| crystal | symmetry | case | functional | average DOS within approximately ±0.4 eV of the Fermi level [states/eV per atom] |
|---|---|---|---|---|
| Ca₂Pd₃Zn | R-3m, rhombohedral | Y(Ca) defect, site fraction 1/8 | DFT-r2SCAN | 0.359 |
| TiCuAl₂ | Cm, monoclinic | - | HSEsol | 0.478 |